Calculated properties

According to PW91, LaAlO3 (Imma, no. 74) has a theoretical widest gap near the Fermi level of 3.856 eV and a theoretical gap between filled and empty levels of 3.856 eV. As measured, LaAlO3 (perovskite) has a band gap of 5.6 eV (d-state bandgap).
At the GGA-PBEsol level, In6P2As2BiSb (C2) shows a volume of 29.7 Å³/atom.
At the GGA-PBE level, a sheet of InGaSeTe (remark: doubtful) shows an electron affinity of 4.21 eV.
At the DFT-LDA level, the rock salt RbBr(001) surface (d_slab = 13.6 Å) shows an ionization potential of 5.75 eV.